{"formula": "HfSiO₄", "sg": "#141", "case": "niobium replacing silicon (Nb_{Si})", "xc": "HSE06", "nearest-neighbour Nb–O distance, charge state +1 [Å]": 1.80, "Δr(Nb) from the lattice site, q = +1 [Å]": 0.00, "nearest-neighbour Nb–O distance, charge state 0 [Å]": 1.86, "Δr(Nb) from the lattice site, q = 0 [Å]": 0.00, "nearest-neighbour Nb–O distance, charge state -1 [Å]": 1.92, "Δr(Nb) from the lattice site, q = -1 [Å]": 0.00}
{"formula": "gas-phase dissociative electron attachment e⁻ + Ga(SiMe3)Cl2 → GaCl2 + SiMe3⁻", "xc": "CCSD(T)//ωB97X-D3(BJ)", "remark": "not checked against measurements", "0 K thermochemical limit for the reaction [eV]": 2.28}
{"formula": "Ge_2Si≡Ge• centre near the interface of SiO₂ on relaxed Si₀.₂₅Ge₀.₇₅(001)", "case": "0.5 Å into the Si0.25Ge0.75 from interface 2, total charge +1, reaction: Ge-H → bare Ge + H in a nearby bond", "xc": "r2SCAN", "remark": "one path at one site in one model; the products have a lower arrangement; only H's modes are counted; the same calculation in HSE06 missed its lab check", "change in forward barrier height due to zero-point energy, for hydrogen [eV]": -0.063, "zero-point energy of the transition state minus that of the reactant state, with deuterium [eV]": -0.044, "zero-point shift of the backward barrier, protium [eV]": -0.076, "zero-point correction to the reverse barrier with deuterium [eV]": -0.054, "ZPE correction to ΔE_rxn with ordinary hydrogen (protium) [eV]": 0.013, "ΔZPE of reaction for D [eV]": 0.009}
{"formula": "ZrSiO4", "sg": "I41/amd", "case": "P on Si's site next to interstitial H, charge -2, C1 symmetry, local vibrational mode: the 2nd highest of 2, a bend or wag of H across its bond to P", "xc": "RPBE at r2SCAN's lattice", "remark": "the structure may be metastable in r2SCAN", "wave number within the harmonic approximation [cm-1]": 1441}
{"formula": "hexagonal GaN", "case": "pair made of manganese replacing gallium and lithium replacing gallium (Mn_{Ga}–Li_{Ga}), charge -1, Cs symmetry, local vibrational mode: the 4th highest of 7, in a phonon gap", "xc": "r2SCAN", "mode kinetic energy fraction on the defect Li": 0.30, "mode kinetic energy fraction on N at 2.00 Å from the defect's Li": 0.18, "mode kinetic energy fraction on N at 1.99 Å from the defect's Li": 0.17, "squared amplitude of the normalized mass-weighted eigenvector on a nearby Ga atom (larger value of 2 such atoms)": 0.06, "squared amplitude of the normalized mass-weighted eigenvector on a nearby Ga atom (smaller value of 2 such atoms)": 0.06, "polar angle θ of the displacement relative to c (defect Li) [degrees]": 87}
{"formula": "CuBr(110)", "case": "reaction Cu* + Br* + TMEDA(g) → Cu vacancy + CuBr(TMEDA)(g) (TMEDA = tetramethylethylenediamine) at a top Cu atom (originally bonded to 3 Br), 1.78 nm² cell", "xc": "RPBE//r2SCAN+rVV10", "remark": "not checked against measurements; the whole slab distorted, so it may not be the real surface", "overall reaction energy per atom removed [eV]": 0.04}
{"formula": "bare (100)-oriented MgO surface", "case": "ordered monolayer of the thiol C6H6S (R-SH → RS* + H*, R = phenyl, H* on a surface anion), surface density 4.55 molecules per nm², 2 in each cell", "xc": "rev-vdW-DF2", "remark": "this kind of calculation missed its lab check; protons moved, so the layer isn't quite the equation's product", "height of the monolayer's topmost atom above that of the uncoated surface, excluding hydrogen atoms [Å]": 6.3}
{"formula": "AlN(10-10) (clean surface)", "case": "surface N atom (bonded to 3 Al, and to Si of the adsorbate; 0.2 Å above the adsorbate-free surface's top heavy atom) beside reacted SiMe3(NHSiMe3) (split into C5H16NSi2 (on Al and N) and CH3 (on Al)), surface coverage 0.59 nm⁻²", "xc": "r2SCAN ΔSCF on r2SCAN+rVV10 geometries", "remark": "its lab check passed, but had no case like this; other products may be lower", "N 1s BE (vs. E_vac of the adsorbate-free surface, one-point calibration to experiment) [eV]": 401.99, "nitrogen 1s core-electron binding energy shift (ΔCEBE) from the same level in the substrate [eV]": 0.88, "initial-state contribution to the substrate-referenced nitrogen 1s binding-energy shift [eV]": 0.72, "ΔBE_final(N 1s) vs. substrate peak [eV]": 0.16}
{"formula": "amorphous In-Ga-Zn oxide (In:Ga:Zn = 1:1:2)", "case": "Zn atom (bonded to 4 O; 3.04 Å from the defect) at interstitial H (charge -1; as a hydroxyl; nearest metals Zn at 2.5 Å, Zn at 2.6 Å, Ga at 2.7 Å, In at 2.9 Å and Zn at 3.0 Å)", "xc": "r2SCAN", "remark": "such values missed their lab check; a learned potential made the glass; metals trap two of the electrons, and in HSE06 such forms are almost never as stable as charge +1; includes a lasting rearrangement of the glass", "C_Q (e²qQ/h) of ⁶⁷Zn [MHz]": -18.7, "quadrupole asymmetry parameter η": 0.65}
{"formula": "In-Ga-Zn oxide (amorphous, 1:4:1 metal atomic ratio)", "case": "O atom (bonded to 2 Ga and 1 Zn; 3.59 Å from the defect) at interstitial H (charge -1; as a hydroxyl; nearest metals In at 2.4 Å, Ga at 2.5 Å, Ga at 2.7 Å, In at 2.8 Å and In at 2.8 Å)", "xc": "r2SCAN", "remark": "not checked against measurements; a learned potential made the glass; metals trap two of the electrons, and in HSE06 such forms are almost never as stable as charge +1; includes a lasting rearrangement of the glass; without the cell's charged background, about 0.2 eV higher per unit of positive charge; with the core hole its sign may differ", "initial-state O 1s core-level binding energy shift relative to the O average in the defect-free film [eV]": 0.07, "change in the atom's initial-state O 1s binding energy on introducing the defect [eV]": 0.23}
{"formula": "the reaction Sc(Me-amd)Cp2(g) + 4 SiH2I2(g) → ScSi(s) + 3 SiI2(g) + 6 C2H2(g) + 2 HCN(g) + 13/2 H2(g) + 2 I(g)", "case": "Me-amd: N,N'-dimethylacetamidinate", "xc": "r2SCAN+rVV10//rev-vdW-DF2", "remark": "this method missed its lab check, putting depositions too far uphill", "electronic reaction energy ΔE_r [eV]": 28.73, "ΔG at 200 °C with each gas at 1 bar [eV]": 17.44, "ΔG at 300 °C with each gas at 1 bar [eV]": 15.40, "ΔG at 400 °C with each gas at 1 bar [eV]": 13.34}
{"formula": "bare TiN(100)", "case": "surface Ti atom (bonded to 5 N, and to S of the adsorbate; level with the adsorbate-free surface's top heavy atom) beside intact adsorbed COS, coverage 0.86 per nm²", "xc": "PBEsol ΔSCF on r2SCAN+rVV10 geometries", "remark": "its lab check passed, but had no case like this; its calibration, in a metal, may not carry over", "Ti 2p3/2 core-level binding energy (CLBE, Fermi-level reference, aligned to one measured peak) [eV]": 454.82}
{"formula": "C-on-Si substitution near the SiO₂/4H-SiC interface in polar-face model 3", "case": "in 4H-SiC, 5.8 Å from interface 1 on the Si face (0001) facing SiO₂, bonded to 4 C", "xc": "r2SCAN", "remark": "one site in one model; the same calculation in HSE06 missed its lab check", "effective correlation energy U_eff at charge state 0 [eV]": 3.97}
{"formula": "4H-SiC", "sg": "P63mc", "case": "interstitial Pt, 4H polytype, charge -2", "xc": "r2SCAN", "remark": "such values missed their lab check; the frozen core may make Si's shifts 10 to 20% too large", "Si 2p initial-state CLS (binding-energy scale, perfect-crystal reference) of one atom at a distance of 3.4 Å from the defect centre [eV]": -1.09, "Si 2p initial-state CLS (binding-energy scale, perfect-crystal reference) of one atom at a distance of 3.5 Å from the defect centre [eV]": -1.06}
{"formula": "Fe on the Zn site at the 180° domain boundary on the (21-30) plane in wurtzite ZnO", "case": "kinked IDB*, kink spacing 2½ cells, migrating by kink motion, charge state +1, one defect per 89 Å² of wall", "xc": "LDA on r2SCAN+rVV10 geometries", "remark": "not checked against measurements; uncorrected for its images' field, which can attract the wall", "energy barrier for the domain wall to step through the defect in the easier direction [eV]": 0.514, "barrier to the wall stepping through the defect in the less favourable direction [eV]": 0.516, "ΔE_barrier for the DW to pass the defect, overall, easier direction [eV]": 0.604, "overall activation energy for the domain wall to cross the defect, harder direction [eV]": 0.604}
{"formula": "Si nitride Si-N bond cleavage by HF₂⁻ (SiF₃-N(SiH₃)₂ cluster, aqueous phase)", "case": "6 additional explicit water molecules, 1 M etchant, associative mechanism", "xc": "LC-ωPBE-D3(BJ)/SMD//B3LYP-D4", "remark": "this method missed its lab check; the change with temperature is unreliable; rough, as its top isn't a saddle; ωB97M-V's Si-N barriers are far below those from measured etch rates", "log10 of the Eyring rate constant per bond (s⁻¹) at 80 °C and 1 M etchant": 5.6}